Computed values

Calculations on the manganese-boron pair (Mnᵢ–B_{Si}) in Si (silicon) (charge +1, spin 5/2, about C3v symmetry, nucleus: Mn with 1 B at 2.21 Å and 9 Si at 2.48 to 2.82 Å, part of the defect and with the most spin) with HSE06 (remark: transition-metal guests' couplings missed their lab check; the orbital term is left out, and may be large) yield a ⁵⁵Mn Fermi contact parameter of -90.6 MHz and a ⁵⁵Mn anisotropic hyperfine coupling b (A∥ = a + 2b) of -0.49 MHz.

Calculations on Mn on Zn's site in wurtzite ZnO (P63mc) (charge +1, spin 2, about Cs symmetry, nucleus: Mn with 4 O at 1.88 to 1.94 Å, part of the defect and with the most spin) with r2SCAN on HSE06 geometries (remark: transition-metal guests' couplings missed their lab check; the orbital term is left out, and may be large) yield a ⁵⁵Mn Fermi contact parameter of -102 MHz and a ⁵⁵Mn anisotropic hyperfine coupling b (A∥ = a + 2b) of 22.5 MHz.